Simulation summary

Formula	Symmetry	Case	Method	Remark	Result
bilayer of GaSe-type Ga2SSe (S-Ga-Ga-Se from the bottom) on PtSe2 in AbC BaaB stacking	-	sites lettered from the bottom, anions in capitals, strained to a common lattice	HSE06 on r²SCAN+rVV10 geometries	not checked against measurements	calculated band gap 1.94 eV
tetragonal rutile SnO$_{2}$	-	Ta$_\text{Sn}$-V$_\text{Sn}$ complex, charge -2, spin 1/2, about C1 symmetry, nucleus: Sn with 6 O at 2.06 to 2.08 Å, 3.57 Å from the atom with the most spin	HSE	the isotropic part lacks core polarization	Fermi contact term of the ¹¹⁹Sn hyperfine interaction 22.7 MHz; anisotropic part (A∥ − a)/2 of the ¹¹⁹Sn hyperfine interaction -0.83 MHz
4H-SiC	P63mc	B on Si's site next to Mg on Si's site, 4H polytype, charge +1, spin 1, on the quasi-cubic site of Si and the quasi-cubic site of Si, about C1 symmetry, nucleus: C with 3 Si at 1.85 to 1.87 Å and 1 Mg at 2.21 Å, 3.36 Å from the atom with the most spin	PBEsol on HSE06 geometries	-	¹³C Fermi contact term a 14.0 MHz; ¹³C anisotropic hyperfine parameter b (A∥ = a + 2b) 11.9 MHz; ∫(ρ↑ − ρ↓) dV over the atom's Voronoi cell 0.270 electrons
hydrogen-passivated silicon (110) surface outside the reaction site	-	reaction Cl* + H* → HCl(g) (recombinative desorption) at two top atoms that face each other across a trough (Si-Cl and Si-H), 1.25 nm² cell	rev-vdW-DF2//r²SCAN+rVV10	not checked against measurements	reaction energy to the separated products 3.07 eV; reaction energy to the adsorbed products, before desorption 2.83 eV; energy of desorption of the gaseous product 0.24 eV
Mo on the Al site at the (112)[1$\bar{1}$0] symmetric tilt grain boundary of θ-CuAl$_{2}$	-	1.21 solute atoms per nm²	GGA-PBEsol	not checked against measurements; may include another fault beside the boundary; a lower structure may exist	E$_{seg}$ at the most stable site vs. the same site type in bulk CuAl$_{2}$ (negative if bound) -0.76 eV
CHCHCCHC* dissociating to CHCHCCC* + H* on Al/Cu-terminated η2-CuAl(001) (b < c < a)	-	-	optB88-vdW//rev-vdW-DF2	not checked against measurements	reaction energy relative to isolated adsorbed species, without coadsorbate interactions 0.29 eV
reactant complex of the gas-phase ligand exchange PtH2(MeCp)(CH3) + BH3 → PtH3(MeCp) + BH2CH3	-	singlet	PBE0-D3(BJ)//ωB97X-D3(BJ)	not checked against measurements	H − H(separated reactants) at 298 K -53.9 kJ mol⁻¹
clean (10$\bar{1}$0) surface of GaN	-	surface Ga atom (bonded to 4 N, and to Al of the adsorbate; 1.1 Å below the adsorbate-free surface's top heavy atom) beside reacted AlCl3 (split into AlCl2 (on Ga and N) and Cl (on Ga)), coverage 1.01 per nm²	PBEsol ΔSCF on r²SCAN+rVV10 geometries	its lab check passed, but had no case like this; other products may be lower	ΔE$_{B}$(Ga 2p3/2) relative to the substrate line 0.20 eV
hexagonal La$_{2}$O$_{3}$	P$\bar{3}$m1, trigonal	N$_\text{O}$-Sr$_\text{La}$ complex, charge +3, spin 1/2, on the O site with 4 La at a mean 2.39 Å, about C1 symmetry, nucleus: O with 1 N at 1.35 Å, 1 Sr at 2.45 Å and 3 La at 2.52 to 3.26 Å, 1.35 Å from the atom with the most spin, mean of 2 alike	HSE	-	smallest-magnitude principal value of the ¹⁷O hyperfine tensor 11.2 MHz; ¹⁷O principal hyperfine coupling constant (middle by magnitude) 14.0 MHz; largest-magnitude principal value of the ¹⁷O hyperfine tensor -90.2 MHz; core correction A$_{1c}$ to the ¹⁷O Fermi-contact hyperfine coupling 26.8 MHz
Ag on Pd's site in free-standing monolayer PdS2 (pentagonal)	-	-	HSE	a hybrid suits the metal reservoir poorly; a lower bound, as the guest's own compounds aren't counted; not checked against measurements	E$_{form}$ of the neutral defect, S-rich, Ag reference: fcc bulk 0.50 eV; E$_{form}$ of the neutral defect, Pd-rich, Ag reference: fcc bulk 1.78 eV
ZrSiO$_{4}$	I4$_{1}$/amd, tetragonal	Cd$_\text{Si}$	r²SCAN	-	distance between Cd and its nearest neighbor O in the -2 charge state 1.97 angstrom; off-center distance of the Cd dopant, charge state -2 0.53 angstrom
gaseous GeF2(OH)	-	name: difluoro(hydroxo)germanium	G0W0@ωB97X-D3(BJ)//ωB97X-D3(BJ)	not checked against measurements	electron binding energy of occupied level 1, numbered downward from the highest with degenerate levels taken together 10.7 eV; electron binding energy of occupied level 2, numbered downward from the highest with degenerate levels taken together 13.1 eV; electron binding energy of occupied level 3, numbered downward from the highest with degenerate levels taken together 13.4 eV; electron binding energy of occupied level 4, numbered downward from the highest with degenerate levels taken together 13.9 eV; electron binding energy of occupied level 5, numbered downward from the highest with degenerate levels taken together 14.6 eV; electron binding energy of occupied level 6, numbered downward from the highest with degenerate levels taken together 15.0 eV
SiO2 on 4H-SiC(1-100)	-	C atom (bonded to 3 Si at 1.79 to 1.80 Å; 1.7 Å from the defect's centre; 0.4 Å into the 4H-SiC from the interface) at interstitial H (charge -1; 1.2 Å into the amorphous SiO2 from the interface) in a stack	PBEsol ΔSCF on HSE06 geometries	atoms' shifts narrowly missed their lab check; one small model of the interface; its carriers may lie in a trap of the stack's own; the H stays a proton, with its electrons on the stack's own atoms	C 1s core-level shift relative to the same atom in the defect-free structure -3.44 eV; C 1s binding-energy shift excluding final-state screening, vs. the same atom with no defect -3.21 eV; ΔE$_{B}$^final(C 1s), screening term only, vs. the same atom without the defect -0.23 eV
interstitial H in amorphous Ga-Sn oxide (Ga:Sn = 1:1)	-	mean over sites	HISS	a learned potential made the glass; not checked against measurements; some of its traps are shallow in r2SCAN, and may ionise in a larger cell	relative energy of OH beside two trapped electrons with respect to the hydride (q = -1) -0.96 eV
amorphous gallium zinc oxide with an atomic Ga:Zn ratio of 1:5	-	O atom (bonded to 1 Ga and 3 Zn; 3.34 Å from the defect) at interstitial H (charge -1; as a hydroxyl; nearest metals Zn at 2.5 Å, Zn at 2.5 Å, Zn at 2.8 Å, Zn at 2.9 Å and Ga at 3.0 Å)	HSE06 on r²SCAN geometries	such values missed their lab check; a learned potential made the glass; metals trap two of the electrons, and in HSE06 such forms are almost never as stable as charge +1; includes a lasting rearrangement of the glass	¹⁷O quadrupole coupling constant (C_Q) 3.55 MHz
polar orthorhombic (Pca21) Hf0.5Zr0.5O2 with Ca on 6.25% of the cation sites and compensating vacancies on 3.12% of the O sites	-	(001) film at +2% biaxial strain, one quasi-random Hf15Zr15Ca2O62 cell, uniform polarization reversal with oxygen crossing the cation planes, through Pbcm	HSE06 on r²SCAN+rVV10 geometries	-	calculated band gap (at the transition state) 4.85 eV